Computed values

1. Ta3WRu2 (space group P4/mmm), neutral Ru-on-Ta antisite (14-fold site), 24-atom cell, from the pure elements: MS-B86bl (remark: doubtful: it includes the strain energy of another functional's geometry) defect formation energy 1.28 eV
2. Pb$_{3}$TeO$_{4}$I$_{2}$ (space group C2, monoclinic), Va$_\text{O}$[0], 30-atom cell, from the pure elements: r2SCAN+rVV10 defect formation energy 3.22 eV
3. Ga5AlP3As3 (space group P3m1), neutral As vacancy (site 1 of 3), 36-atom cell, from the pure elements: PBEsol (remark: doubtful) defect formation energy 3.14 eV
4. WMo$_{2}$SnS$_{8}$ (space group P3m1, trigonal), O$_\text{i}$[0], 36-atom cell, from the pure elements: rVV10 defect formation energy -0.39 eV
5. BiSb$_{2}$GaTe$_{6}$ (space group P1, triclinic), Va$_\text{Te}$[0] (next to 2 Ga), 30-atom cell, from the pure elements: r2SCAN+rVV10 (remark: doubtful: it includes the strain energy of another functional's geometry) defect formation energy 1.14 eV
6. ScZrPSe (space group R3m, rhombohedral), P$_\text{Se}$[0], 52-atom cell, from the pure elements: PBEsol defect formation energy 0.51 eV
7. HfSnS$_{2}$Te$_{2}$ (space group P$\bar{3}$m1, trigonal), Sn$_\text{Hf}$[0], 24-atom cell, from the pure elements: r2SCAN+D3(BJ) defect formation energy 3.31 eV
8. Ba$_{2}$RhPdGa (space group P4/nmm, tetragonal), Pd$_\text{Ga}$[0], 30-atom cell, from the pure elements: LDA (remark: doubtful: it includes the strain energy of another functional's geometry) defect formation energy 1.59 eV